Compound, System, Theory, Remark, Result
Ca-doped polar orthorhombic ZrO2 (Pca2₁) with Ca on 6.25% of cation sites and charge-compensating vacancies on 3.12% of O sites, "clamped to the polar phase's (001) plane at +2% biaxial strain, in its own lowest orientation, one quasi-random Zr30Ca2O62 cell", HSE06 on r2SCAN+rVV10 geometries, not checked against measurements, calculated band gap (counting any defect levels) 5.23 eV
bare W(110) slab, "N atom (in C2H5N; bonded to 2 C, and to 2 W of the surface) of the adsorbed product of the step NMe2* → MeN=CH2* + H* (earlier: NMe2 is adsorbed alone), coverage 0.88 per nm²", r2SCAN ΔSCF on r2SCAN+rVV10 geometries, "its lab check passed, but had no case like this; the product may have lower forms", "N 1s BE (vs. EF, one-point calibration to experiment) 398.58 eV"
Pca2_1 HfO2 (100) slab in vacuum (6 cation layers), "polar axis c, 1×2 cell, bare, doped with 1 Ba for Hf and 1 O vacancy per 51 Å² cell, dopants in the outermost cation layer", r2SCAN on r2SCAN+rVV10 geometries, not checked against measurements; the doped film is only metastable, "doping energy per Ba atom, rock-salt BaO source and m-HfO2 sink -1.260 eV per Ba; change in vacuum-level discontinuity on dopant incorporation (surface near the dopants minus remote surface) -1.96 eV"
gallium(III) arsenide (GaAs), "oxygen–silicon complex (O_As–Si_As), charge -1, spin 1/2, about C1 symmetry, nucleus: Ga with 4 As at 2.45 to 2.46 Å, 4.05 Å from the atom with the most spin, the lower in isotropic coupling's size of 2 such", DD-PBE0 on HSE06 geometries, this charge is never the stable one, net spin within the atom's Voronoi cell 0.024 electrons
"H transfer from adsorbed HCOOH to adsorbed acac, giving Hacac* + HCOO*, on Cu(111)", "Hacac: acetylacetone (enol), acac: acetylacetonate", harmonic transition-state theory on rev-vdW-DF2, "this method missed its lab check on barriers; no saddle, as the path falls straight to the products", "log10 k_fwd (s⁻¹ per site, unit coverages) at 200 °C 11.4; log10 k_fwd (s⁻¹ per site, unit coverages) at 300 °C 11.2; log10 k_fwd (s⁻¹ per site, unit coverages) at 400 °C 11.0; log10 of the reverse rate constant in s⁻¹ at 300 °C, per site at unit coverages 7.2"
[Co(CH2N5)(OH)(H2O)4]+ (solvent: water), "octahedral, singlet, ligand bound by 1 ring N; ligand, in any protonation state: 5-aminotetrazolate", B3LYP-D4/C-PCM with no outer waters, a structure keeps a stray imaginary mode, highest harmonic vibrational frequency 3795 cm-1
monoclinic hafnium dioxide, "niobium–strontium complex (Nb_Hf–Sr_Hf), charge -2, spin 1/2, about C1 symmetry, nucleus: Hf with 7 O at 2.05 to 2.24 Å, 3.39 Å from the atom with the most spin", HSE06 hybrid DFT, hardly checked against measurements for such a metal; the isotropic part lacks core polarization, smallest-magnitude principal value of the ¹⁷⁷Hf hyperfine tensor 14.8 MHz; intermediate-magnitude principal value of the ¹⁷⁷Hf hyperfine tensor 15.3 MHz; ¹⁷⁷Hf principal hyperfine coupling constant (largest in magnitude) 16.0 MHz
boron nitride (BN), "N PKA, hexagonal BN structure, bonded to 3 B, 192-atom cell at 0 K, at r2SCAN+rVV10's lattice, kicked along [1 -0.27 -0.73 -0.74], 64° from pointing at a bonded neighbour, on a line that passes 0.7 Å from the B atom 4.0 Å ahead, one trajectory after a recoil of 29.7 eV", r2SCAN molecular dynamics, -, "PE at 2.78 fs, referenced to the perfect lattice 2.95 eV; PE at 3.91 fs, referenced to the perfect lattice 4.68 eV; PE at 5.08 fs, referenced to the perfect lattice 6.40 eV; PE at 8.18 fs, referenced to the perfect lattice 10.84 eV; PE at 11.67 fs, referenced to the perfect lattice 13.95 eV; PE at 17.34 fs, referenced to the perfect lattice 18.00 eV"
substitutional Ta on the Ir site at the Σ3 (111)[1-10] symmetric tilt grain boundary of CsCl-type IrAl, "substituting on the most open Ir site, one solute atom per 0.62 nm²", r2SCAN meta-GGA, not checked against measurements, "solute segregation energy, referenced to a substitutional site in bulk IrAl (negative values favour segregation) -0.78 eV"
non-crystalline In–Ga–Zn oxide with [In]:[Ga]:[Zn] = 2:1:2, "In atom (bonded to 5 O; 3.93 Å from the defect) at an O vacancy holding one H (charge -1; as H on metal; the missing O was bonded to 1 In, 1 Ga and 1 Zn; nearest metals Ga at 1.5 Å, Zn at 1.9 Å, In at 2.0 Å, Zn at 3.4 Å and Zn at 3.7 Å)", r2SCAN meta-GGA, "not checked against measurements; a learned potential made the glass; it may ionize in a larger cell; metals trap two of the electrons, and in HSE06 such forms are almost never as stable as charge +1; without the cell's charged background, about 0.2 eV higher per unit of positive charge; with the core hole its sign may differ", In 1s XPS binding energy shift (initial-state approximation) referenced to the mean of all In sites in the defect-free film 0.49 eV; initial-state ΔBE(In 1s) vs. the same atom without the defect -0.01 eV
amorphous SiO2 with one OH group to six Si (modelled as Si36O75H6), "reaction Si-O + CH3OH → Si-OCH3 + H-O of one molecule with one Si-O bond, at one 1.63 Å bond picked for a low transition state, with the attacked Si bonded to 4 O, and the leaving O to 2 Si at an angle of 136° to the bond, in the product", r2SCAN+rVV10, the glass is a bond-switching model, q_Bader(attacked Si) 3.26 e; partial charge (Bader) on the leaving O -1.46 e; Bader effective charge of the O atom originating from the molecule -1.41 e; Bader charge of the transferred hydrogen 0.66 e
"H atom transfer from adsorbed CH3NH2 to the Al-terminated NiAl(100) surface, leaving CH2NH2*", -, optB88-vdW//rev-vdW-DF2, not checked against measurements, ΔrE for separately adsorbed species -0.64 eV
Ge dangling bond back-bonded to three Si atoms near the SiO2/relaxed Si0.75Ge0.25(001) interface, "0.5 Å into the Si0.75Ge0.25 from interface 2, total charge 0, reaction: Ge• + HF → Ge-F + H", r2SCAN+rVV10, "one path at one site in one model; the released atom ends up bonded, not free; not checked against measurements", forward activation energy 1.26 eV
diffusion of S along the Σ9 (221)[1-10] symmetric tilt grain boundary of fcc Rh, -, RPBE, the same calculation in r2SCAN missed its lab check, "[1-10] diffusion activation energy, migration plus any defect formation 0.66 eV; [11-4] diffusion activation energy, migration plus any defect formation 2.31 eV"
short-circuited Rh(001)/KNbO3(001)/Rh(001) capacitor with a tetragonal P4mm film, "16 cation planes thick, ending in NbO2 below and KO above, fcc Rh strained to fit the film, abrupt single-domain model, polarized toward the top interface, reached by spontaneous reversal from the opposite polarity", HSE06 band edges on the r2SCAN+rVV10 line-up, "this method missed its lab check; a band edge is near the Fermi level in r2SCAN+rVV10, so carriers may spill into the film", n-type SBH (polarization away from the interface) 0.43 eV; electron SBH at the interface on the head side of the polarization vector 0.34 eV; hole barrier Φh at the interface with negative bound polarization charge 2.48 eV; p-type Schottky barrier with polarisation pointing towards the interface 2.57 eV
"near-interface Si dangling bond (back bonds: 2 Si, 1 O) in HfSiO4 on Si(001)", "0.6 Å into the Si from interface 2, the lower (001) face of Si against HfSiO4, total charge 0, reaction: Si-Cl + H2O → Si-OH + HCl", HSE06 hybrid DFT, one path at one site in one model; the molecule starts bonded to another atom; not checked against measurements, "energy of the reaction's starting structure, taking the isolated uncharged passivated site plus H2O in vacuum as zero -0.67 eV"